DFT results

Formula, Case, Theory, Remark, BE(Cu 2p3/2) relative to the Fermi edge with single-line experimental calibration [eV], ΔEB(Cu 2p3/2) relative to the substrate line [eV], "Cu 2p3/2 XPS shift due to initial-state effects, measured from the substrate's own peak [eV]", Final-state contribution to the Cu 2p3/2 core-level shift relative to the substrate peak [eV]
bare Cu(111), "surface Cu atom (bonded to 9 Cu, and to Ti of the adsorbate; level with the adsorbate-free surface's top heavy atom; Cu-Cu 2.46 to 2.54 Å, Cu-adsorbate Ti 2.61 Å; one of 2 alike) beside the adsorbed product of the step Ti(NMe2)3* → Ti(NMe2)2* + NMe2* (earlier: Ti(NMe2)4 dissociates at its bond to NMe2), coverage 1.14 per nm²", r2SCAN ΔSCF on r2SCAN+rVV10 geometries, "its lab check passed, but had no case like this; the product may have lower forms", 932.81, 0.00, 0.14, -0.14